First-principles data

Crystal, System, Theory, Remark, Ru 3d5/2 chemical shift referenced to the substrate's own Ru 3d5/2 line [eV], "Ru 3d5/2 CLS in the initial-state approximation, relative to the substrate peak [eV]", Final-state term of ΔE_B(Ru 3d5/2) relative to the substrate peak [eV]
bare RuAl(110), "surface Ru atom (bonded to 6 Al and 4 Ru, and to O and Mo of the adsorbate; 0.1 Å below the adsorbate-free surface's top heavy atom) beside reacted MoO2Cl2 (split into Cl2MoO (on Al and Ru) and O (on Al and Ru)), coverage 1.00 per nm²", r2SCAN ΔSCF on r2SCAN+rVV10 geometries, "its lab check passed, but had no case like this; other products may be lower", 0.86, 0.86, 0.00